Computed values

compound	symmetry	system	method	remark	result
AgBaSeF	P4/nmm	barium on the silver site (BaAg), growth conditions most conducive to defect formation	r²SCAN with HSE06 band edges	further charges may be stable	ΔEf(q = +1) with the Fermi energy at the VBM 1.31 eV
SrCuAs	P63/mmc	Gd on Sr's site, in the growth that favours it most	r²SCAN with HSE06 band edges	further charges may be stable	ΔEf(q = +1) with the Fermi energy at the VBM 0.79 eV; ΔEf(q = 0) with the Fermi energy at the VBM 1.21 eV
tetradymite-type Bi₂Te₂Se	R3̄m	fluorine replacing tellurium (FTe), growth conditions most conducive to defect formation	r²SCAN+rVV10 with HSE06 band edges	further charges may be stable	ΔEf(q = -1) with the Fermi energy at the VBM 2.18 eV
Ba₅Se₄S	Immm	selenium self-interstitial (Seᵢ), growth conditions most conducive to defect formation	r²SCAN+rVV10 with HSE06 band edges	-	ΔEf(q = +1) with the Fermi energy at the VBM 0.81 eV; ΔEf(q = 0) with the Fermi energy at the VBM 0.95 eV; ΔEf(q = -2) with the Fermi energy at the VBM 5.87 eV
BaTe₂F₁₀	C2/c	fluorine self-interstitial (Fᵢ), growth conditions most conducive to defect formation	r²SCAN+rVV10 with HSE06 band edges	-	ΔEf(q = +1) with the Fermi energy at the VBM -0.55 eV
valentinite (Sb₂O₃)	-	iron replacing antimony (FeSb), growth conditions most conducive to defect formation	r²SCAN with HSE06 band edges	further charges may be stable	ΔEf(q = +1) with the Fermi energy at the VBM 0.90 eV; ΔEf(q = 0) with the Fermi energy at the VBM 1.50 eV
SrBa₂SeO₆	Fm3̄m	vanadium replacing strontium, growth conditions most conducive to defect formation	r²SCAN with HSE06 band edges	further charges may be stable	ΔEf(q = +2) with the Fermi energy at the VBM -0.54 eV; ΔEf(q = +1) with the Fermi energy at the VBM 2.17 eV; ΔEf(q = 0) with the Fermi energy at the VBM 5.25 eV; ΔEf(q = -1) with the Fermi energy at the VBM 8.28 eV; ΔEf(q = -2) with the Fermi energy at the VBM 11.36 eV
CaZn₃O₄ (calcium zinc oxide)	Cm	oxygen self-interstitial (Oᵢ), growth conditions most conducive to defect formation	r²SCAN with HSE06 band edges	further charges may be stable	ΔEf(q = +1) with the Fermi energy at the VBM 0.69 eV
Hf₃ZrO₈ (hafnium zirconium oxide)	P1̄	manganese replacing hafnium (MnHf), 2i, frac. coords. 0.22 0.21 0.98, growth conditions minimizing the defect's E_form	r²SCAN with HSE06 band edges	further charges may be stable	ΔEf(q = +3) with the Fermi energy at the VBM 0.41 eV; ΔEf(q = +1) with the Fermi energy at the VBM 0.54 eV; ΔEf(q = 0) with the Fermi energy at the VBM 1.21 eV; ΔEf(q = -1) with the Fermi energy at the VBM 3.65 eV; ΔEf(q = -2) with the Fermi energy at the VBM 6.75 eV
Tb₃ONSe₂	C2/m	fluorine replacing oxygen (FO), growth conditions most conducive to defect formation	r²SCAN with HSE06 band edges	further charges may be stable	ΔEf(q = 0) with the Fermi energy at the VBM 0.42 eV
HfKS₂F	P2₁/m	barium replacing potassium (BaK), growth conditions most conducive to defect formation	r²SCAN with HSE06 band edges	further charges may be stable	ΔEf(q = 0) with the Fermi energy at the VBM 0.39 eV
Mg₂ZnP₂ (magnesium zinc phosphide)	P3m1	magnesium self-interstitial (Mgᵢ), growth conditions most conducive to defect formation	r²SCAN with HSE06 band edges	further charges may be stable	ΔEf(q = +2) with the Fermi energy at the VBM 0.45 eV; ΔEf(q = +1) with the Fermi energy at the VBM 1.69 eV; ΔEf(q = 0) with the Fermi energy at the VBM 2.79 eV
B₂CS	I4̄2d	boron self-interstitial (Bᵢ), growth conditions most conducive to defect formation	r²SCAN with HSE06 band edges	further charges may be stable	ΔEf(q = +1) with the Fermi energy at the VBM 4.12 eV; ΔEf(q = 0) with the Fermi energy at the VBM 5.43 eV
In₂Ti₂O₇ (indium titanium oxide)	C2/m	titanium-site vacancy (VTi), growth conditions most conducive to defect formation	r²SCAN with HSE06 band edges	further charges may be stable	ΔEf(q = +4) with the Fermi energy at the VBM -0.04 eV
Tm₆UO₁₂ (thulium uranium oxide)	R3̄	thulium on the uranium site (TmU), growth conditions most conducive to defect formation	r²SCAN with HSE06 band edges	-	ΔEf(q = -2) with the Fermi energy at the VBM 6.89 eV; ΔEf(q = -3) with the Fermi energy at the VBM 8.42 eV
LiRb₅O₂Te	P4/mmm	barium replacing rubidium (BaRb), 4i, frac. coords. 0 0.5 0.26, growth conditions minimizing the defect's E_form	r²SCAN+rVV10 with HSE06 band edges	further charges may be stable	ΔEf(q = +1) with the Fermi energy at the VBM -0.83 eV; ΔEf(q = 0) with the Fermi energy at the VBM 1.03 eV